First-principles data

HfSnSe2Te2 (P-3m1), -3.6% uniaxial strain along [0001], other dimensions held
functional: rev-vdW-DF2
DOS within ~0.2 eV of EF: 0.188 states/eV per atom
E_strain: 4.731 meV atom⁻¹
σ (uniaxial, tension positive): -1.493 GPa

Cu2ZnI2Cl2 (Cmm2)
functional: HSE06 hybrid DFT
hole effective mass (harmonic mean over directions): 0.895 m_e
formation energy referenced to the P-42m phases of Cu2ZnI4 and Cu2ZnCl4: 11.61 meV atom⁻¹

YSbO3 (R3m)
functional: HSE06 hybrid DFT
formation energy per atom: -2.53 eV per atom

ZnLaYAl (F-43m)
functional: DFT (PBEsol)
bulk resistivity at room temperature: 74.1 uOhm cm

NaMgAsO4 (I-4)
functional: DFT (PBEsol)
wavenumber of the lowest-lying optical phonon at the Brillouin zone centre (negative if imaginary): 142.7 cm⁻¹

SrMg6InGa (P4mm)
functional: DFT (PBEsol)
formation energy per atom: -0.17 eV per atom

Mo2N (P-31m), on the lattice of Nb2N
functional: rMS-RPBEl
DOS within ~0.2 eV of EF: 0.689 states/eV per atom

SrC2N2Se2 (C2/c), on the lattice of CaC2N2Se2
functional: r2SCAN meta-GGA
wavenumber of the lowest-lying optical phonon at the Brillouin zone centre (negative if imaginary): 29.24 cm⁻¹
average high-frequency dielectric constant: 3.803
long-wavelength refractive index n∞ averaged over polarisation directions: 1.950